{"formula": "amorphous SiO2 with 4.1 OH per nm²", "case": "C atom (in C2H8NSi; bonded to 3 H and N; one of 2 alike) of the adsorbed product of the step O-SiH(NMe2)2* → O-SiH2(NMe2)* + MeN=CH2 (earlier: SiH(NMe2)3 binds at O-H and loses NMe2 as HNMe2), coverage 0.69 per nm²", "xc": "PBEsol ΔSCF on r²SCAN+rVV10 geometries", "remark": "not checked against measurements; one small patch, and a learned potential made the glass; the surface is metastable, as it has a lower form; the product may have lower forms", "C 1s core-level shift (CLS) referenced to C with 3 H and one N as bonded neighbors in the free tris(dimethylamino)silane (3DMAS) molecule [eV]": 0.24}